First-principles data

| Compound | Symmetry | Case | Functional | Remark | Result |
|---|---|---|---|---|---|
| TiMoGe2Si2 (100) | C2 | 8.4-Å-thick slab | vdW-DF-cx | - | WF 4.3 eV |
| Bi3GaBr3 | Pm-3m | - | PET-OMAD-S (machine-learned potential) | - | C11 77.04 GPa; C12 21.54 GPa; C44 -0.88 GPa; highest phonon frequency at q = 0 for the cell used in the calculation 130.2 cm-1 |
| ordered W0.5Mo0.5Te2 | Pm | sheet, 1 monolayer | optB88-vdW | - | WF 4.5 eV |
| IrSn2 | Fm-3m | (110) surface, 11.2 Å film | PBEsol | - | E_surf 1.1 J/m² |
| PbBrI | P3m1 | sheet, 3-layer | PW91 | - | calculated smallest valence-to-conduction band gap at the same k-point 2.327 eV |
| MnNiTe2 | R-3m | (11-20) surface, 3.8 Å film | AM05 | doubtful: it includes the strain energy of another functional's geometry | E_surf 0.6 J/m² |
| IrO2 | P42/mnm | (110) surface, 9.5 Å film | PBE | - | E_surf 1.6 J/m² |
| ordered Sn0.5Ge0.5N (010) | Ima2 | 11.7-Å-thick slab | RPBE | doubtful: it includes the strain energy of another functional's geometry | E_surf 0.8 J/m² |
| PtNiAlAs | Pmn21 | - | LDA | doubtful: it includes the strain energy of another functional's geometry | E_f -0.5 eV atom⁻¹ |
| GaAlAsSb (11-20) | R3m | 6.3-Å-thick slab | rSCAN | - | electron affinity 4.9 eV |
| rhombohedral molybdenum disulphide | - | sheet, 2-layer | PBEsol | - | calculated E_gap 1.1 eV |
| WSSe | P-3m1 | - | PBE+D3(BJ) | - | atomic volume 19 Å³ per atom |
| indium disilicate (In2Si2O7) | C2/m | (110) slab, 5.2-Å-thick slab | PBEsol | - | electron affinity 5.2 eV |
| MnFeNi2 (110) | Pmmm | 6.0-Å-thick slab | LDA | not the ground state | total magnetic moment per atom 1.7 Bohr magnetons per atom |
| magnesium silicon nitride (MgSiN2) | R-3m | (11-20) slab, 7.1-Å-thick slab | PBEsol | - | ionization potential (IP) 4.2 eV |
| bct carbon | I4/mmm | - | PET-OMat-S (machine-learned potential) | - | highest phonon frequency at q = 0 for the cell used in the calculation 1322 cm-1 |